Simulation summary

compound, system, method, remark, initial-state contribution to the O 1s binding energy shift from the average over O atoms in the defect-free film [eV], change in the atom's initial-state O 1s binding energy on introducing the defect [eV]
"a-InGaZnO4 (low density, 5.53 g/cc)", "O atom (bonded to 4 In; 3.35 Å from the defect) at an O vacancy holding one H (charge -1; as H on metal; the missing O was bonded to 2 In and 1 Zn; nearest metals In at 2.0 Å, In at 2.1 Å, Zn at 2.7 Å, Zn at 3.5 Å and In at 3.6 Å)", r2SCAN meta-GGA, "not checked against measurements; a learned potential made the glass; it may ionize in a larger cell; metals trap two of the electrons, and in HSE06 such forms are almost never as stable as charge +1; without the cell's charged background, about 0.2 eV higher per unit of positive charge; with the core hole its sign may differ", 0.02, 0.11